We ran optB86b-vdW on AlCl2F (No. 71) and found that its computed difference between the minimum direct gap and the fundamental band gap of the freestanding monolayer is 0.00 eV, its monolayer ionization potential is 7.86 eV, its vacuum level offset ΔE<sub>vac</sub> between the two sides of an isolated layer is 0.00 eV, its computed band gap shift of the free-standing single layer relative to the bulk is 0.08 eV and its total magnetic moment per area of an isolated single layer is 0 μB per nm².